{"formula": "RuOs₂O₆", "sg": "P4₂/mnm, No. 136", "xc": "r²SCAN", "calculated density [g/cm^3]": 10.08, "E_compound − E_competing phases [meV atom⁻¹]": -4, "cohesive energy per atom [eV atom⁻¹]": 5.52, "DOS at EF [per eV per atom]": 0.39}
{"formula": "GeVO4", "sg": "P-1", "xc": "r2SCAN+U", "calculated density [g/cm^3]": 5.48, "E_compound − E_competing phases [meV atom⁻¹]": 44}
{"formula": "Mg2VO4", "sg": "Cm", "xc": "r²SCAN", "calculated density [g/cm^3]": 3.72, "E_compound − E_competing phases [meV atom⁻¹]": 124, "cohesive energy per atom [eV atom⁻¹]": 5.51, "expt.": "Mg2VO4 (spinel, Fd-3m): density = 3.66 g/cm³ (X-ray density)"}
{"formula": "NaSr₃RuO₆", "sg": "R-3c, No. 167", "xc": "r²SCAN", "calculated density [g/cm^3]": 5.20, "E_compound − E_competing phases [meV atom⁻¹]": -86, "cohesive energy per atom [eV atom⁻¹]": 5.14}
{"formula": "Ta₄Nb₂C₅", "sg": "C2/m, No. 12", "xc": "r²SCAN", "calculated density [g/cm^3]": 12.15, "E_compound − E_competing phases [meV atom⁻¹]": 5, "cohesive energy per atom [eV atom⁻¹]": 8.23, "DOS at EF [per eV per atom]": 0.33}
{"formula": "SrGePN₃", "sg": "P2₁, No. 4", "xc": "r²SCAN", "calculated density [g/cm^3]": 4.49, "E_compound − E_competing phases [meV atom⁻¹]": 68, "cohesive energy per atom [eV atom⁻¹]": 4.72}
{"formula": "niobium monocarbide (NbC)", "sg": "P6₃/mmc, No. 194", "case": "spin polarization neglected", "xc": "r²SCAN", "calculated density [g/cm^3]": 7.62, "cohesive energy per atom [eV atom⁻¹]": 7.59, "DOS at EF [per eV per atom]": 0.353, "expt.": "NbC (NaCl type, Fm-3m): cohesive energy = 8.25 eV per atom; NbC (cubic, Fm-3m): density = 7.82 g/cm³ (298 K)"}
{"formula": "Sr3WCr2MnCu2", "sg": "Cmcm", "xc": "r²SCAN", "calculated density [g/cm^3]": 5.24, "E_compound − E_competing phases [meV atom⁻¹]": 136, "cohesive energy per atom [eV atom⁻¹]": 3.39, "DOS at EF [per eV per atom]": 0.47}
{"formula": "Ca3As2", "sg": "Fddd", "case": "no spin", "xc": "r2SCAN+rVV10", "calculated density [g/cm^3]": 2.64, "cohesive energy per atom [eV atom⁻¹]": 3.76, "expt.": "Ca3As2 (phase not stated): density = 3.031 g/cm³ (298 K)"}
{"formula": "LiYFe₂Zr₂N₆", "sg": "Cm, No. 8", "xc": "r²SCAN", "calculated density [g/cm^3]": 5.19, "cohesive energy per atom [eV atom⁻¹]": 5.71}
{"formula": "GeIr₂O₆", "sg": "P2/c, No. 13", "xc": "r²SCAN", "calculated density [g/cm^3]": 9.29, "E_compound − E_competing phases [meV atom⁻¹]": 333, "cohesive energy per atom [eV atom⁻¹]": 4.81, "DOS at EF [per eV per atom]": 0.29}
{"formula": "CaNb₂S₆", "sg": "P1, No. 1", "xc": "r²SCAN", "calculated density [g/cm^3]": 3.35, "E_compound − E_competing phases [meV atom⁻¹]": 79, "cohesive energy per atom [eV atom⁻¹]": 4.93, "DOS at EF [per eV per atom]": 0.20}
{"formula": "V₂O₂(AsO₄)", "sg": "P2₁2₁2₁, No. 19", "xc": "r2SCAN+U", "calculated density [g/cm^3]": 4.55, "E_compound − E_competing phases [meV atom⁻¹]": -10}
{"formula": "Co₃B₂", "sg": "Pmn2₁, No. 31", "xc": "r²SCAN", "calculated density [g/cm^3]": 7.95, "E_compound − E_competing phases [meV atom⁻¹]": 20, "cohesive energy per atom [eV atom⁻¹]": 5.52, "DOS at EF [per eV per atom]": 0.33}
{"formula": "SrLa₃SbSe₄", "sg": "P2₁/m, No. 11", "xc": "r²SCAN", "calculated density [g/cm^3]": 5.64, "cohesive energy per atom [eV atom⁻¹]": 5.03, "DOS at EF [per eV per atom]": 0.026}
{"formula": "VMo3S8", "sg": "P-6m2", "xc": "r²SCAN", "calculated density [g/cm^3]": 4.36, "E_compound − E_competing phases [meV atom⁻¹]": 4, "cohesive energy per atom [eV atom⁻¹]": 4.76, "DOS at EF [per eV per atom]": 0.06}